Simulation summary

Calculations on the lutetium platinum arsenide LuPt5As (space group P4/mmm) with DFT-LDA yield a density of states within about 0.2 eV of the Fermi level of 0.262 states/eV per atom.
Calculations on the Hf-Zn-Al compound Hf5Zn4Al (space group P4/mmm) with HSE yield a density of states within about 0.2 eV of the Fermi level of 0.329 states/eV per atom, a shear modulus (Hill average) of 42.88 GPa, a Young's modulus (Hill average) of 114.7 GPa, an elastic constant C11 of 142.1 GPa, an elastic constant C12 of 102.3 GPa and an elastic constant C13 of 109.9 GPa.
With r²SCAN, we obtain for Pt2NiGa (space group P4/mmm) a density of states within about 0.2 eV of the Fermi level of 0.467 states/eV per atom, a mean Fermi velocity of 3.671 10⁵ m/s, a spin polarisation near the Fermi level of -49.91 %, a shear modulus (Hill average) of 92.21 GPa, a Young's modulus (Hill average) of 243.3 GPa and an elastic constant C11 of 330.2 GPa.
With vdW-DF3-opt1, we obtain for the Sr-Ir-Cu compound Sr2IrCu (space group R3m) a density of states within about 0.2 eV of the Fermi level of 0.596 states/eV per atom and a mean Fermi velocity of 2.454 10⁵ m/s.
With GGA-PBEsol, we obtain for Sc2AsSb (space group R-3m) a density of states within about 0.2 eV of the Fermi level of 0.198 states/eV per atom and a mean Fermi velocity of 6.665 10⁵ m/s.
With rVV10, we obtain for 2H-niobium diselenide (space group P63/mmc) (remark: doubtful: a label or description may not fit the structure that was computed) a density of states within about 0.2 eV of the Fermi level of 1.012 states/eV per atom, a shear modulus (Hill average) of 18.63 GPa, a Young's modulus (Hill average) of 49.20 GPa and an energy relative to the octahedral (1T) structure of -18.55 meV/atom.
With GGA-PBEsol, we obtain for CoAg2Sn4 (space group C2/m) (on the lattice of PdAg2Sn4) a density of states within about 0.2 eV of the Fermi level of 0.401 states/eV per atom, a shear modulus (Hill average) of 32.05 GPa, a Young's modulus (Hill average) of 81.83 GPa, a Poisson's ratio (Hill average) of 0.277, a longitudinal speed of sound in a polycrystal of 3.566 km/s and a transverse speed of sound in a polycrystal of 1.981 km/s.
Calculations on the magnesium iron tin oxide MgFeSn2O6 (space group R3) with GGA-PBEsol yield a density of states within about 0.2 eV of the Fermi level of 0.496 states/eV per atom, a spin polarisation near the Fermi level of -96.13 % and a largest spin moment on one atom of 3.498 μB.
Calculations on the zirconium molybdenum ruthenium silicide Zr3MoRu2Si3 (space group Amm2) (-1.5% uniaxial strain along [001], other dimensions held) with GGA-PBEsol (remark: doubtful: the average over energy may be far from the value at the Fermi level itself, and can even change the other way) yield a density of states within about 0.2 eV of the Fermi level of 0.353 states/eV per atom.
Calculations on the indium barium arsenide In4BaAs2 (space group R-3m) with r²SCAN yield a density of states within about 0.2 eV of the Fermi level of 0.445 states/eV per atom.
With DFT-LDA, we obtain for hexagonal tantalum diboride (+3% biaxial strain in the (10-10) plane) a density of states within about 0.2 eV of the Fermi level of 0.361 states/eV per atom and a mean Fermi velocity of 8.236 10⁵ m/s.
With HSE12s, we obtain for the Ti-Ir-Ga compound TiIr2Ga (space group I4/mmm) (-3% uniaxial strain along [001]) a density of states within about 0.2 eV of the Fermi level of 0.190 states/eV per atom, a mean Fermi velocity of 8.665 10⁵ m/s, an energy relative to the unstrained cell of 12.59 meV/atom and a uniaxial stress, positive in tension of -9.466 GPa.
Calculations on the Sr-Ag-Au-Bi compound Sr4AgAu2Bi (space group R-3m) with SOGGA11 yield a density of states within about 0.2 eV of the Fermi level of 0.459 states/eV per atom.
Calculations on the V-Cr-Mn compound V8CrMn (space group C2/m) with HSE yield a density of states within about 0.2 eV of the Fermi level of 0.717 states/eV per atom.
With MS-B86bl, we obtain for PdCo3GeSi3 (space group R3) (at 20 GPa) a density of states within about 0.2 eV of the Fermi level of 0.402 states/eV per atom.
Calculations on Mn2TaS4 (space group C2/m) with GGA-PBEsol yield a density of states within about 0.2 eV of the Fermi level of 0.699 states/eV per atom, a spin polarisation near the Fermi level of -22.17 % and a largest spin moment on one atom of 2.252 μB.